V₃Mn₂Fe (space group P4/mmm, #123); DFT (r2SCAN) (remark: doubtful; without LO-TO splitting); highest phonon wavenumber at q = 0 (without LO–TO splitting): 283 cm^-1
Ca2BiBr (space group R-3m), +2% uniaxial strain along [0001], other dimensions held; hybrid DFT (HSE06); calculated smallest valence-to-conduction band gap at the same k-point: 1.134 eV; elastic strain energy: 1.368 meV atom⁻¹; uniaxial stress σ (positive in tension): 0.651 GPa